Compound & System & Functional & Mean distance from Mg to 4 N neighbours (for the defect's Mg) [Å] \\
\hline
beta-trisilicon tetranitride & complex formed by substitutional Ge on the Si site and substitutional Mg on the Si site, Cs-symmetric defect, net charge -1 & HSE06 at r2SCAN's lattice & 1.941 \\